DFT results

r2SCAN with HSE06 band edges run on RbBiCr4O14 (P21/c, monoclinic), Bi on the Rb site (remark: further charges may be stable) finished: unpaired electrons (charge +2) = 0.00, unpaired electrons (charge +1) = 1
HSE06 hybrid DFT run on double perovskite Ba2CaTeO6(111) slab, top layer a half-occupied layer of Ca, then Ba, from the bulk band edges finished: electron affinity = -1.1 eV
r2SCAN meta-GGA run on Zn3GeF8(010) slab (Cm, monoclinic), top layer Zn3GeF8, then Zn3GeF8 finished: surface energy = 0.2 J/m2
HSE06 hybrid DFT run on gamma-yttrium disilicate (P21/c, monoclinic), Zr substitutional on Y finished: transition level above valence band (+1/0) = 5.23 eV, transition level below conduction band (+1/0) = 1.50 eV, transition level above valence band (0/-1) = 6.55 eV, transition level below conduction band (0/-1) = 0.18 eV
r2SCAN meta-GGA run on DyFe4Al8(110) slab (I4/mmm, tetragonal), top layer a half-occupied layer of Fe, then 2 Al finished: surface energy = 2.0 J/m2
r2SCAN meta-GGA run on cubic Laves phase uranium dialuminide finished: nearest neighbours (Al–Al) = 2.75 Å, nearest neighbours (U–Al) = 3.23 Å
r2SCAN with HSE06 band edges run on Si2(CN2)N2 (Aea2, orthorhombic), Si on the N site, 8b lattice site, (x, y, z) = (0.03, 0.09, 0.06), host decomposition phases as chemical reservoirs (remark: further charges may be stable) finished: formation energy with Fermi level at valence band top (charge +3) = 2.67 eV, formation energy with Fermi level at valence band top (charge +2) = 3.98 eV, formation energy with Fermi level at valence band top (charge +1) = 4.96 eV, formation energy with Fermi level at valence band top (charge 0) = 7.36 eV, formation energy with Fermi level at valence band top (charge -1) = 11.24 eV
HSE06 hybrid DFT run on Hf0.733Zr0.267S3 (P21/m), random alloy finished: calculated band gap with spin-orbit coupling = 1.96 eV, calculated least direct gap = 2.02 eV, calculated gap bowing = 0.06 eV
r2SCAN with HSE06 band edges run on orthorhombic copper cadmium germanium selenide, H at an interstitial site, in the growth regime where the defect forms most readily finished: formation energy with Fermi level in mid gap = 1.55 eV
HSE06 hybrid DFT run on nickel chromate(110) slab (Cmcm, orthorhombic), top layer O, then Cr and 2 O, from the bulk band edges finished: electron affinity = 6.9 eV
r2SCAN with HSE06 band edges run on BaSbO(BO3) (Pnma, orthorhombic), Be substitutional on B finished: unpaired electrons (charge +1) = 0.00, unpaired electrons (charge 0) = 1, unpaired electrons (charge -1) = 0.00
r2SCAN+rVV10 run on Nb2VS6 (C2/m, monoclinic) finished: formation energy = -1.1 eV/atom
HSE06 hybrid DFT run on Ag2Ga2Se3S(001) slab (C2, monoclinic), top layer Se, then Ga, from the bulk band edges finished: electron affinity = 4.6 eV
r2SCAN meta-GGA run on Co0.233Fe0.767Al (Pm-3m), random alloy finished: volume = 12 Å³/atom
r2SCAN+rVV10 run on glycine silver nitrate(010) slab (P21/c, monoclinic), top layer Ag, then O finished: tensile surface stress averaged over directions = -0.1 N/m
HSE06 hybrid DFT run on ordered SnSe1.5S0.5(10-1) slab (P-1, triclinic), top layer 2 Se (out of Sn2Se3), then Sn2Se (out of Sn2Se3) and S, from the bulk band edges finished: ionization potential = 6.9 eV
r2SCAN meta-GGA run on SrAu4Cd2(110) slab (I4/mmm, tetragonal), top layer SrAu2, then Au finished: work function = 3.4 eV
r2SCAN meta-GGA run on Mo3Cr2MnB4(113) slab (Amm2, orthorhombic), top layer a half-occupied layer of Cr, then MoB2 finished: work function = 4.4 eV
r2SCAN with HSE06 band edges run on inverse spinel magnesium gallate (Imma, orthorhombic), Mg on the Ga site, on the 4a site, fractional coordinates 0, 0, 0 (remark: further charges may be stable) finished: emission width at 300 K (electron capture at charge 0) = 0.69 eV
r2SCAN with HSE06 band edges run on Cu2CdGeSeS3 (Cm, monoclinic), S on the Se site, in the growth regime where the defect forms most readily finished: formation energy with Fermi level in mid gap = -0.08 eV
r2SCAN meta-GGA run on PbTaS2 (P63/mmc, hexagonal) finished: nearest neighbours (Ta–S) = 2.48 Å, nearest neighbours (Pb–S) = 2.94 Å
r2SCAN+rVV10 run on BiSbO3 (Pnnm, orthorhombic) finished: nearest neighbours (Sb–O) = 1.93 Å, nearest neighbours (Bi–O) = 2.08 Å
r2SCAN+U run on Sr(VO)2(PO4)2(010) slab (Fdd2, orthorhombic), top layer V, then 2 O finished: filled surface states above valence top = 0.49 eV, tensile surface stress averaged over directions = -0.8 N/m
r2SCAN with HSE06 band edges run on inverse spinel zinc orthostannate (Imma, orthorhombic), Co substitutional on Sn finished: transition level above valence band (+1/0) = 0.71 eV, transition level below conduction band (+1/0) = 2.11 eV, transition level above valence band (0/-1) = 1.67 eV, transition level below conduction band (0/-1) = 1.15 eV
r2SCAN meta-GGA run on LaTiGe3(0001) slab (P63/mmc, hexagonal), top layer a half-occupied layer of Ti, then LaGe3 finished: surface energy = 1.3 J/m2
r2SCAN meta-GGA run on double perovskite Sr2GdSbO6(010) slab, top layer O, then O and SrO finished: filled surface states above valence top = 0.59 eV, empty surface states below conduction bottom = 1.12 eV, tensile surface stress averaged over directions = 0.6 N/m
HSE06 hybrid DFT run on olivine-type CaYGaO4(010) slab, top layer a half-occupied layer of Ca, then O, from the bulk band edges finished: electron affinity = 1.2 eV
r2SCAN with HSE06 band edges run on LiGeSe2 (P-1), Br on Se's site, site 2i at 0.26 0.66 0.07, in the growth that favours it most (remark: further charges may be stable) finished: formation energy with Fermi level in mid gap = 0.68 eV
HSE06 hybrid DFT run on Cu2Al2TeSe3(20-1) slab (C2, monoclinic), top layer Se, then Al, from the bulk band edges finished: ionization potential = 5.9 eV
r2SCAN meta-GGA run on Pr2Pd2In(110) slab (P4/mbm, tetragonal), top layer a half-occupied layer of In, then Pr finished: tensile surface stress averaged over directions = 0.8 N/m
HSE06 hybrid DFT run on Tl3BiCl6 (P42/m), (101) surface, ending in half a plane of Tl over Cl and Tl, from the bulk band edges finished: electron affinity = 3.2 eV
r2SCAN meta-GGA run on dihafnium silicide (I4/mcm, tetragonal), dilute B substitutional on Si (remark: with a chemical potential of -2.37 eV for the replaced atom) finished: heat of solution from its element = -0.79 eV